ferroelectric orthorhombic hafnia, titanium-nitrogen pair (Ti_Hf–N_O), charge 0, spin 1/2, on the O site with 3 Hf at a mean 2.10 Å, about C1 symmetry, nucleus: Ti with 1 N at 1.94 Å and 6 O at 2.03 to 2.28 Å, part of the defect, 1.94 Å from the atom with the most spin
functional: hybrid DFT (HSE06)
remark: transition-metal guests' couplings missed their lab check; this charge is never the stable one; the electron may be partly the host's own
⁴⁷Ti hyperfine matrix eigenvalue with the smallest absolute value: 3.85 MHz
⁴⁷Ti hyperfine matrix eigenvalue with the second-largest absolute value: 4.56 MHz
⁴⁷Ti principal hyperfine coupling constant (largest in magnitude): 5.27 MHz
core-polarization (CP) term of the ⁴⁷Ti contact hyperfine interaction: -1.58 MHz

anatase titanium dioxide (I41/amd), fluorine-aluminum pair (F_O–Al_Ti), charge +1, spin 1/2, about C1 symmetry, nucleus: Ti with 6 O at 1.88 to 2.28 Å, 2.28 Å from the atom with the most spin
functional: hybrid DFT (HSE06)
remark: a lower, rearranged state exists
⁴⁷Ti hyperfine matrix eigenvalue with the smallest absolute value: 1.70 MHz
⁴⁷Ti hyperfine matrix eigenvalue with the second-largest absolute value: 1.78 MHz
⁴⁷Ti principal hyperfine coupling constant (largest in magnitude): 1.85 MHz
core-polarization (CP) term of the ⁴⁷Ti contact hyperfine interaction: -0.51 MHz

tetragonal SrTiO3 (I4/mcm), Rh on Ti's site, charge 0, spin 1/2, about C1 symmetry, nucleus: Ti with 6 O at 1.87 to 2.04 Å, 3.95 Å from the atom with the most spin
functional: hybrid DFT (HSE06)
remark: hardly checked against measurements for such a metal; some of the distortion may be the host's own
⁴⁷Ti hyperfine matrix eigenvalue with the smallest absolute value: 0.74 MHz
⁴⁷Ti hyperfine matrix eigenvalue with the second-largest absolute value: 0.74 MHz
⁴⁷Ti principal hyperfine coupling constant (largest in magnitude): 0.80 MHz
core-polarization (CP) term of the ⁴⁷Ti contact hyperfine interaction: -0.16 MHz

β-Ga2O3 (C2/m), Be on Ga's site next to Ti on Ga's site, charge +1, spin 1/2, on the Ga site with 4 O at a mean 1.84 Å and the Ga site with 6 O at a mean 2.00 Å, about Cs symmetry, nucleus: Ti with 6 O at 1.87 to 2.10 Å, part of the defect, 3.51 Å from the atom with the most spin
functional: hybrid DFT (HSE06)
remark: transition-metal guests' couplings missed their lab check
⁴⁷Ti hyperfine matrix eigenvalue with the smallest absolute value: 0.14 MHz
⁴⁷Ti hyperfine matrix eigenvalue with the second-largest absolute value: 0.14 MHz
⁴⁷Ti principal hyperfine coupling constant (largest in magnitude): -0.16 MHz
core-polarization (CP) term of the ⁴⁷Ti contact hyperfine interaction: -0.06 MHz